Calculated properties

NaGa(SeO4)2 (space group C2/m); r2SCAN meta-GGA; formation energy -1.19 eV per atom
BaLa2Cr2TiO9 (space group Cmmm); r²SCAN+U; formation energy -3.25 eV per atom
TaFeRh6 (space group P4/mmm); r2SCAN meta-GGA; formation energy -0.37 eV per atom
La3HfP4 (space group Cmmm); r2SCAN meta-GGA; formation energy -1.66 eV per atom
Ca2GeTe4 (space group Pnma); r²SCAN+rVV10; formation energy -1.05 eV per atom
Cs6I3Br2F (space group C2/m); r²SCAN+rVV10; formation energy -2.00 eV per atom
FeRu4Ir3 (space group Pmn2_1); r2SCAN meta-GGA; formation energy -0.05 eV per atom
NaBiCuBr5 (space group C2/c); r²SCAN+rVV10; formation energy -0.90 eV per atom
IrCuGa2 (space group Cmme); r2SCAN meta-GGA; formation energy -0.37 eV per atom
Nb2Si (space group P-62m); r2SCAN meta-GGA; formation energy -0.55 eV per atom
Ba3Sc2NpO9 (space group P-3m1); r²SCAN+U; formation energy -3.50 eV per atom
Ba2Sr6Pd (space group Fm-3m); r2SCAN meta-GGA; formation energy -0.17 eV per atom
CsPrTiS4 (space group P2_1/m); r²SCAN+rVV10; formation energy -1.89 eV per atom
Gd2Zn17 (space group P63/mmc); r2SCAN meta-GGA; formation energy -0.28 eV per atom
ErPtGe (space group Pnma); r2SCAN meta-GGA; formation energy -1.25 eV per atom
Mn2Pd5In (space group Pbam); r2SCAN meta-GGA; formation energy -0.53 eV per atom
AcCdIO6 (space group P312); r2SCAN meta-GGA; formation energy -1.61 eV per atom
WCo4Ni15 (space group P4/mmm); r2SCAN meta-GGA; formation energy 0.02 eV per atom
ScRuIn (space group I4mm); r2SCAN meta-GGA; formation energy -0.51 eV per atom
Sr2Ni3CuSn4 (space group P-4m2); r2SCAN meta-GGA; formation energy -0.39 eV per atom
MgHfZrAg (space group P4mm); r2SCAN meta-GGA; formation energy -0.10 eV per atom
Ag3TeS (space group P-1); r2SCAN meta-GGA; formation energy -0.05 eV per atom
Ba2Pt4CuZn3 (space group P-4m2); r2SCAN meta-GGA; formation energy -0.62 eV per atom
manganese(II) tungstate (MnWO4) (space group P2_1/c); r²SCAN+U; formation energy -2.16 eV per atom [experiment: MnWO4 (monoclinic, P2/c): formation enthalpy = -1305 kJ/mol (298 K)]